{"formula": "Mo3Al", "sg": "Pm-3n", "case": "randomly placed Mo atoms on Al sites, 3.1 per 100 lattice sites, or 12% of the Al sites", "xc": "GGA-PBEsol", "density of states at the Fermi level [states/(eV atom)]": 0.49}
{"formula": "titanium disilicide", "sg": "#70", "case": "random distribution of Si on the Ti sublattice, concentration 36% on the titanium sublattice, 11.9 per 100 sites overall", "xc": "GGA-PBEsol", "remark": "the lattice partly rebuilt itself on relaxing; a cell changed shape, which a film might not allow; not fully relaxed", "density of states at the Fermi level [states/(eV atom)]": 0.41}
{"formula": "Al4Ca", "sg": "I4/mmm", "case": "randomly placed Al atoms on Ca sites, 6.0 per 100 lattice sites, or 30% of the Ca sites", "xc": "GGA-PBEsol", "remark": "the lattice partly rebuilt itself on relaxing; a cell changed shape, which a film might not allow", "density of states at the Fermi level [states/(eV atom)]": 0.41}
{"formula": "copper", "sg": "#225", "case": "random distribution of interstitial oxygen, 2.9 defects per 100 lattice sites", "xc": "GGA-PBEsol", "density of states at the Fermi level [states/(eV atom)]": 0.30}
{"formula": "cobalt disilicide", "sg": "#225", "case": "substrate-free layer, 1.12 nm thick, parallel to the (111) plane, 11-layer slab, Si-terminated on both sides, outermost Si–Si interlayer spacing 1.53 Å before relaxation", "xc": "RPBE on rescaled r²SCAN geometries", "density of states at the Fermi level [states/(eV atom)]": 0.449}
{"formula": "Ta2N", "sg": "P-3m1", "case": "randomly placed Ti atoms on Ta sites, 3.0 per 100 lattice sites, or 5% of the Ta sites", "xc": "GGA-PBEsol", "density of states at the Fermi level [states/(eV atom)]": 0.38}
{"formula": "tantalum nitride", "sg": "#187", "case": "random distribution of C on the N sublattice, concentration 24% on the nitrogen sublattice, 11.8 per 100 sites overall", "xc": "LDA on PBEsol geometries", "density of states at the Fermi level [states/(eV atom)]": 0.42}
{"formula": "NiAl", "sg": "Pm-3m", "case": "free-standing 1.49 nm diameter [111] nanowire, 74 atoms per repeat, as Al37Ni37", "xc": "PBEsol on rescaled r²SCAN geometries", "density of states at the Fermi level [states/(eV atom)]": 0.541}
{"formula": "titanium monosilicide", "sg": "#62", "case": "random distribution of interstitial oxygen, 3.1 defects per 100 lattice sites", "xc": "LDA on PBEsol geometries", "density of states at the Fermi level [states/(eV atom)]": 0.35}
{"formula": "PtAl", "sg": "#198", "case": "suspended 0.48 nm diameter [100]-oriented nanowire, Al3Pt3 per period, 6 atoms in total", "xc": "PBEsol on rescaled r²SCAN geometries", "remark": "partly reconstructed from the ideal cut", "density of states at the Fermi level [states/(eV atom)]": 0.374}
{"formula": "scandium trialuminide", "sg": "#221", "case": "substrate-free layer, 0.71 nm thick, parallel to the (111) plane, 3-atomic-layer slab, ordered H adsorption on the top side at a coverage of 3.5 × 10¹⁴ atoms/cm²", "xc": "r²SCAN", "density of states at the Fermi level (per atom of the conductor) [states/(eV atom)]": 0.367}
{"formula": "cobalt", "sg": "#194", "case": "suspended 0.45 nm diameter [0001]-oriented nanowire, 6 atoms per period", "xc": "GGA-PBEsol", "density of states at the Fermi level [states/(eV atom)]": 2.64}
{"formula": "rhodium silicide", "sg": "#198", "case": "suspended 0.86 nm diameter [110]-oriented nanowire, Rh15Si15 per period, 30 atoms in total", "xc": "PBEsol on rescaled r²SCAN geometries", "remark": "functionals differ widely on its moments", "density of states at the Fermi level [states/(eV atom)]": 0.541}
{"formula": "nickel disilicide", "sg": "#225", "case": "random distribution of silicon vacancies, concentration 9% on the silicon sublattice, 5.8 per 100 sites overall", "xc": "LDA on PBEsol geometries", "density of states at the Fermi level [states/(eV atom)]": 0.24}
{"formula": "vanadium disilicide", "sg": "#180", "case": "random distribution of interstitial oxygen, 3.2 defects per 100 lattice sites", "xc": "r²SCAN on PBEsol geometries", "remark": "the interstitials may not be on their most stable site", "density of states at the Fermi level [states/(eV atom)]": 0.52}
{"formula": "rhodium aluminide", "sg": "#221", "case": "suspended 1.2 nm diameter [110]-oriented nanowire, Al18Rh18 per period, 36 atoms in total", "xc": "RPBE on rescaled r²SCAN geometries", "remark": "a slightly lower magnetic state may exist", "density of states at the Fermi level [states/(eV atom)]": 0.684}